At the r²SCAN level, orthorhombic SrPd2Bi in #33 shows a quadrupole coupling size (Bi) of 321 MHz and a highest NQR line (Bi) of 52.4 MHz.

At the r²SCAN level, ScNiRuAl in Pmmm shows a mean Bader basin volume (Sc) of 9.4 Å³, a mean Bader basin volume (Ni) of 16.9 Å³, a mean Bader basin volume (Ru) of 22.4 Å³ and a mean Bader basin volume (Al) of 7.9 Å³.

At the r2SCAN+rVV10 level, NbSbTe4 in Cmc21 shows an energy of formation of -0.23 eV per atom.

At the r²SCAN level, LaLuNi2Si4 in Amm2 shows an interband ε2 (0.5 eV) of 50, an interband ε2 (0.75 eV) of 25, an interband ε2 (1 eV) of 18, an interband ε2 (1.25 eV) of 19, an interband ε2 (1.5 eV) of 17 and an interband ε2 (2 eV) of 17.